Sb₂Te₃, 2D slab / DFT (PBEsol) / heat of formation -0.1 eV atom⁻¹
ZrGeSi₂O₈ (space group C2, no. 5) / DFT-LDA (remark: doubtful: it includes the strain energy of another functional's geometry) / heat of formation -2.8 eV atom⁻¹
Rb₂VNbO₆ (space group Fm3̄m, no. 225) / r2SCAN meta-GGA / heat of formation -2.5 eV atom⁻¹
ordered CaSe₀.₇₅Te₀.₂₅ (space group Cm, no. 8) / DFT (PBE) / heat of formation -1.7 eV atom⁻¹
6H-SiC, started as P63mc (form 2) / DFT (PBEsol) / heat of formation -0.3 eV atom⁻¹; vs experimental value: formation enthalpy = -65.2 kJ/mol, or -0.338 eV/atom (6H, 298 K)
ordered Cd₀.₅Hg₀.₅S₀.₅Se₀.₅ (space group P3m1, no. 156) / MACE-MPA-0 (machine-learned potential) / heat of formation -0.4 eV atom⁻¹
Ca₃HfZr₂O₉ (space group Cmmm, no. 65) / DFT (PBE) / heat of formation -3.2 eV atom⁻¹
AlGa2N3 (space group P3m1) / PET-MAD-S 1.6+D3(BJ) (machine-learned potential) / heat of formation -1.0 eV atom⁻¹